DFT results

Formula, Symmetry, System, Functional, Remark, Mean electron mass [electron masses]
arsenic pentachloride, P21/c, on the lattice of SbCl5, rVV10, -, 0.87
Cd4 S1 Te4 Zn1, R3m, -, GGA-PBEsol, -, 0.06
RbLiZnTe2, I-4m2, on the lattice of KLiZnTe2, GGA-PBEsol, -, 0.17
ytterbium oxysulfide, P-3m1, at 12 GPa, HSE, doubtful, 0.61
Pt2 S10 Sn2 Ti1, P3m1, -, r2SCAN+rVV10, doubtful: the gap is so narrow that the bands may be inverted, 1.07
Ag1 Cl6 Co1 Cs2, P-3m1, -, WC, doubtful, 2.15
Cd1 Pb1 Te2, R3m, -, r²SCAN, -, 0.43
Ge1 Li2 Ra1 Se4, I-42m, "-2.4% uniaxial strain along [100], other dimensions held", r²SCAN, -, 0.41
CH7Al3O, P-1, on the lattice of CH7Ga3O, r2SCAN+D3(BJ), -, 1.26
O8 Pb3 Sb2, C2/m, -, LDA, -, 0.37
SO2, Aea2, "+2% uniaxial strain along [010], other dimensions held", rev-vdW-DF2, -, 2.60
As2 O11 Sr1 Ta2, Cm, on the lattice of SrTa2V2O11, GGA-PBEsol, -, 0.60
C18H10F3NO6S4, P-1, at 1 GPa, rVV10, doubtful, 6.18
Al1 La1 O5 Ti1, C2/c, -1.5% biaxial strain in the (001) plane, HSE, -, 3.39
Br2 Cl4 Rb2 Se1, I4/mmm, -, optPBE-vdW, -, 0.56
Bi1 Lu1 O4, P21/c, -, r2SCAN-L, -, 0.35